Calculated properties

titanium (Ti) (P6/mmm, #191), neutral monovacancy (v(Ti)) (14-fold site), 36-atom cell, from the pure elements
functional: DFT (LDA)
remark: doubtful: it includes the strain energy of another functional's geometry
formation enthalpy: 3.45 eV

SnSiO4 (Cmmm, #65), neutral missing Sn atom (v(Sn)), under +1% of biaxial strain in the (001) plane ({001} on the underlying tetragonal axes), 24-atom cell, from the pure elements
functional: DFT-PBEsol
remark: doubtful
formation enthalpy: 9.36 eV

Zn4GeSiO8 (I-4), neutral O vacancy (next to 1 Si), 28-atom cell, from the pure elements
functional: PBE+D3
remark: doubtful: it includes the strain energy of another functional's geometry
formation enthalpy: 4.83 eV

ScYN2 (P4/mmm, #123), neutral missing N atom (v(N)) (next to 2 Sc and 4 Y), 32-atom cell, from the pure elements
functional: DFT-PBEsol
formation enthalpy: 3.38 eV

SnGeSe4 (P-3m1, #164), neutral missing Se atom (v(Se)) (next to 3 Ge), 24-atom cell, from the pure elements
functional: r2SCAN+D3(BJ)
formation enthalpy: 0.99 eV

PdHf2 (Fm-3m, #225), neutral O interstitial (O(i)), 24-atom cell, Hf-rich
functional: DFT-r2SCAN
formation enthalpy: -3.34 eV

Sn5Ge11 (Pmm2), neutral Sn vacancy (site 1 of 3), 32-atom cell, Sn-rich
functional: DFT-PBE
remark: doubtful: it includes the strain energy of another functional's geometry
formation enthalpy: 1.63 eV

rhombohedral elemental antimony (R-3m, #166), neutral monovacancy (v(Sb)), 32-atom cell, from the pure elements
functional: DFT-PBEsol
formation enthalpy: 1.35 eV
measured: Sb (rhombohedral, R-3m): vacancy formation energy = 1.4 eV